Simulation summary

Task: estimate the optB88-vdW result for Sn3S2Se4 [P3m1, trigonal].
Answer: lowest optical phonon frequency at Γ (imaginary shown as negative) 20.83 cm^-1

Task: estimate the DFT-HSE06 result for ZrZnIn2 [P4/mmm, tetragonal].
Answer: lowest optical phonon frequency at Γ (imaginary shown as negative) 108.3 cm^-1

Task: estimate the DFT-PBEsol result for Ga5AlN2P4 [P3m1, trigonal].
Answer: lowest optical phonon frequency at Γ (imaginary shown as negative) 49.47 cm^-1

Task: estimate the MACE-MPA-0 (machine-learned potential) result for Mg3Sn3Zn2O8 [P4mm, tetragonal].
Answer: lowest optical phonon frequency at Γ (imaginary shown as negative) -57.28 cm^-1

Q: What does BLYP give for NaHf2N3 [P-3m1, trigonal] (under biaxial strain of +0.5% in the (0001) plane)?
A: The lowest optical phonon frequency at Γ (imaginary shown as negative) is 58.25 cm^-1.

Q: What does DFT-PBEsol give for Sb2Al2PAs3 [R3m, rhombohedral]?
A: The lowest optical phonon frequency at Γ (imaginary shown as negative) is -35.68 cm^-1.

Task: estimate the DFT-HSE06 result for SrPdCd4 [P-6m2].
Answer: lowest optical phonon frequency at Γ (imaginary shown as negative) 46.56 cm^-1

Q: What does DFT (LDA) give for chalcopyrite CuGaS2 [I-42d, tetragonal] (ε_[110] = -3%, uniaxial)?
A: The lowest optical phonon frequency at Γ (imaginary shown as negative) is 88.01 cm^-1.